First-principles data

| Compound | System | Functional | Remark | Result |
|---|---|---|---|---|
| RP-structured Sr2ZrO4 | (001) epilayer with 0% biaxial strain, sp. gr. P42/ncm | r2SCAN+rVV10 | not checked against measurements | strain energy with respect to the stress-free structure -0.1 meV per formula unit; mean of the two in-plane principal stresses (tension taken as positive) 0.0 GPa |
| perovskite-type SrTiO3 | (111) epilayer with 0% biaxial strain, sp. gr. R3c | r2SCAN+rVV10 | not checked against measurements; its symmetry isn't settled | strain energy with respect to the stress-free structure 0.1 meV per formula unit; mean of the two in-plane principal stresses (tension taken as positive) -0.1 GPa |
| Ba-alloyed SrTiO3 perovskite with 1 Ba on the Sr sublattice per 4 formula units | (001) film clamped to the lattice of LaNiO3, space group Cmm2 | DFT (LDA) | not checked against measurements; for one orientation of the dopants | strain energy with respect to the stress-free structure 120.0 meV per formula unit; mean of the two in-plane principal stresses (tension taken as positive) -10.4 GPa; biaxial strain ε (ε > 0 for tension) -3.11 % |
| TiO2:Al,Ta (rutile, 1 Al_Ti + 1 Ta_Ti in 8 f.u.) | lowest-energy configuration found, (110) film under -2% biaxial strain, space group Cm | DFT-PBEsol | not checked against measurements; for one orientation of the dopants | strain energy with respect to the stress-free structure 45.2 meV per formula unit; mean of the two in-plane principal stresses (tension taken as positive) -11.9 GPa |
| rutile phase of TiO2 | (100) film clamped to the lattice of RuO2, space group Pnn2 | r2SCAN+rVV10 | not checked against measurements | strain energy with respect to the stress-free structure 87.1 meV per formula unit; mean of the two in-plane principal stresses (tension taken as positive) 5.9 GPa; imposed in-plane lattice strain via the basal cell edge (+ = tensile) -2.57 %; in-plane strain imposed via lattice parameter c (positive = tensile) 5.26 % |
| RP-structured Ba3Ti2O7 | (001) film at +2% biaxial strain, space group Fmm2 | DFT-PBEsol | not checked against measurements | strain energy with respect to the stress-free structure 64.1 meV per formula unit; mean of the two in-plane principal stresses (tension taken as positive) 2.8 GPa |
| Al-substituted rutile TiO2 (8-f.u. supercell, 2 Al_Ti, 1 oxygen vacancy) | lowest-energy configuration found, (110) film under 0% biaxial strain, space group Cm | DFT-PBEsol | not checked against measurements | strain energy with respect to the stress-free structure 0.0 meV per formula unit; mean of the two in-plane principal stresses (tension taken as positive) 0.0 GPa |
| perovskite LaScO3 | (001) film at 0% biaxial strain, space group Pnma | r2SCAN+rVV10 | not checked against measurements | strain energy with respect to the stress-free structure 0.2 meV per formula unit; mean of the two in-plane principal stresses (tension taken as positive) 0.1 GPa |
| rutile phase of TiO2 | coherent (100) epilayer on MoO2 substrate, SG C2 | r2SCAN+rVV10 | not checked against measurements | strain energy with respect to the stress-free structure 168.2 meV per formula unit; mean of the two in-plane principal stresses (tension taken as positive) -9.9 GPa; imposed in-plane lattice strain via the basal cell edge (+ = tensile) 5.76 %; in-plane strain imposed via lattice parameter c (positive = tensile) -5.76 % |
| rutile-structured TiO2 with Ti-site Ge substitution (1 in 8 f.u.) | coherent (101) epilayer on SnO2 substrate, SG P1 | DFT (LDA) | not checked against measurements | strain energy with respect to the stress-free structure 154.7 meV per formula unit; mean of the two in-plane principal stresses (tension taken as positive) 13.1 GPa; imposed in-plane lattice strain via the basal cell edge (+ = tensile) 4.23 %; in-plane strain imposed via lattice parameter c (positive = tensile) 9.47 % |
| rutile phase of TiO2 | (110) film strained 25% of the way to the lattice of WO2, space group Imma | DFT-PBEsol | not checked against measurements | strain energy with respect to the stress-free structure 11.5 meV per formula unit; mean of the two in-plane principal stresses (tension taken as positive) -0.9 GPa; imposed in-plane lattice strain via the basal cell edge (+ = tensile) 1.62 %; in-plane strain imposed via lattice parameter c (positive = tensile) -1.45 % |
| rutile TiO2 with 2 Ga for Ti and 1 O vacancy in 8 formula units | lowest arrangement found, (001) film at -2% biaxial strain, space group Cm | DFT (LDA) | not checked against measurements | strain energy with respect to the stress-free structure 24.9 meV per formula unit; mean of the two in-plane principal stresses (tension taken as positive) -6.8 GPa |